Simulation summary

formula & system & theory & remark & core-level In 3d binding-energy shift (relative to its element's mean in the defect-free film) [eV] \\
\hline
amorphous InGaZnO4 of low density (5.24 g/cm³) & In atom (neighbours O at 2.06, 2.07, 2.09 and 2.36 Å; H at 1.78 Å; nearest metal Zn at 2.97 Å; 1.78 Å from the defect) at an O vacancy holding two H (charge 0; as two H on metals; the missing O was bonded to 2 In and 2 Zn; nearest metals In at 1.9 Å, In at 2.2 Å, Zn at 2.3 Å, Zn at 2.3 Å and Ga at 3.4 Å) & r2SCAN ΔSCF & not checked against measurements; a learned potential made the glass & -0.01 \\